DFT results

According to r2SCAN+rVV10//rev-vdW-DF2, the reaction NH3* → NH2* + H* on Si-terminated ZrSi2(021) (axes c < a < b) (remark: not checked against measurements) has a reaction energy relative to isolated adsorbed species, without coadsorbate interactions of -1.24 eV.